According to HSE06 hybrid DFT, a sheet of TiSeTe (on the lattice of MoSeTe) (remark: doubtful: this k-mesh is coarse for a metal) has a vacuum work function of 4.80 eV. According to r2SCAN meta-GGA, a two-dimensional crystal of TaMoSe4 (uniaxially strained in-plane by -2%, normal to a shortest lattice vector) has a vacuum work function of 5.57 eV. According to DFT (PBE), a two-dimensional crystal of MnGaAlS4 (using the MnGaAlSe4 cell parameters) (remark: doubtful) has a vacuum work function of 3.95 eV. According to DFT (PBEsol), a sheet of HfSiTe has a vacuum work function of 4.66 eV. According to HSE03, a two-dimensional crystal of WSe2 (using the PtSe2 cell parameters) (remark: doubtful: this k-mesh is coarse for a metal) has a vacuum work function of 5.15 eV. According to DFT (PBEsol), a two-dimensional crystal of AlTaSe2Te2 (uniaxial Δa/a_0 = -1.5%, with a the shortest lattice vector) (remark: doubtful) has a vacuum work function of 4.76 eV. At the DFT (PBEsol) level, a sheet of ZrSnSe4 (+1% uniaxial strain along a shortest lattice vector) shows a vacuum work function of 5.86 eV. At the DFT (PBE) level, a two-dimensional crystal of MoReS4 shows a vacuum work function of 4.47 eV. According to HSEsol, a two-dimensional crystal of SnMoSe2Te2 (remark: doubtful: this k-mesh is coarse for a metal) has a vacuum work function of 5.30 eV. At the DFT (PBE) level, a two-dimensional crystal of TiSnSe4 shows a vacuum work function of 5.61 eV. At the DFT (PBEsol) level, a two-dimensional crystal of ZrTe5 (remark: doubtful) shows a vacuum work function of 4.42 eV. At the DFT (PBEsol) level, a two-dimensional crystal of WHfS3Se (remark: doubtful) shows a vacuum work function of 6.07 eV. According to DFT (PBE), a two-dimensional crystal of NiSe (biaxial strain ε_∥ = +2%) has a vacuum work function of 4.59 eV. According to DFT (PBEsol), a two-dimensional crystal of ReTe2 has a vacuum work function of 3.80 eV. At the DFT-LDA level, a sheet of Ge4S4Te3Se (remark: doubtful) shows a vacuum work function of 4.87 eV. According to HSE06 hybrid DFT, a two-dimensional crystal of Co2AsI (using the Fe2AsI cell parameters) (remark: doubtful: this k-mesh is coarse for a metal) has a vacuum work function of 4.67 eV.